Calculated properties

PET-MAD-S 1.6 (machine-learned potential) gives Mg3AgIn12 (P4/mmm) a B$_{0}$ of 44 GPa.
BLYP predicts that Pb$_{\mathrm{Al}}$ (site 2 of 3) in La$_{2}$Au$_{3}$AgAl$_{4}$ (C222) (1 in 12) (remark: doubtful: it includes the strain energy of another functional's geometry) has a substitution energy of 1.4 eV.
r2SCAN predicts that SrCo$_{2}$GeN (Cmcm) has a density of electronic states g(E) within roughly 0.4 eV on either side of the Fermi level of 0.531 states/eV per atom.
PBEsol+DMFT predicts that orthorhombic VIr has a calculated bandgap energy of 0.0 eV.
rMS-RPBEl gives La4Fe2AlGaC2 (I4/mmm) a total magnetic moment per atom of 0.1 μB/atom.
HSE06 predicts that the (001) surface of ZrPdSb (Pnma) (15.8 Å film) (remark: doubtful: it includes the strain energy of another functional's geometry) has a surface energy of 1.6 J m-2.
r2SCAN gives a CsHgBrI$_{2}$(010) slab (P2$_{1}$/m) (13.4 Å film) an average nearest-neighbor distance of 2.881 Å, a slab thickness between the outermost nuclei of 10.72 Å and a minimum atomic pair distance r$_{min}$ of 2.578 Å.
r2SCAN predicts that MgCr5TeSe7 (R3m) has a DOS spin polarization near E$_{F}$ of 98.93 %, a max. atomic spin moment m$_{s}$ of 3.803 Bohr magnetons and a ΔH$_{mix}$ relative to MgCr$_{5}$Te$_{8}$ (F$\bar{4}$3m) and MgCr$_{5}$Se$_{8}$ (F$\bar{4}$3m) of 15.47 meV/atom.